At the PET-OMat-S (machine-learned potential) level, TaNbP2 (Imm2) (-0.5% biaxial strain in the (010) plane) shows a V/N of 16 Å3/atom. At the DFT (PBEsol) level, t-Te (ε_[112̄0] = +0.8%, uniaxial) shows an average lateral strain of -0.216 %. At the DFT (PBE) level, CaPd₂P₂ (I4/mmm, #139) shows a ρ0 × λ (∥ c) of 9.714 10⁻¹⁶ Ω m². According to DFT (PBE), B1 LaSb has a density of electronic states g(E) within roughly 0.2 eV on either side of the Fermi level of 0.129 states/eV per atom, a modulus of rigidity (Hill average) of 29.13 GPa, a modulus of elasticity (Hill average) of 73.72 GPa, an elastic stiffness c11 of 126.7 GPa, an elastic stiffness c12 of 15.16 GPa and an elastic stiffness c44 of 18.27 GPa. At the DFT (PBEsol) level, rock-salt TaC shows a bulk modulus K of 347 GPa. In experiments on it, the bulk modulus is 283 GPa (rock salt, single crystal, from measured single-crystal elastic constants). At the rigid-ion Morse (force field) level, SrCaZr₂O₆ (Cmmm, #65) (remark: without LO-TO splitting) shows a highest Γ-point phonon frequency of 880 cm-1. At the DFT (PBEsol) level, LaHO2 (P21/m) (-1.5% biaxial strain in the (001) plane) shows a computed electronic band gap of 3.9 eV. According to DFT (PBEsol), a freestanding sheet of HfSe₂ has an electron affinity χ of 5.0 eV.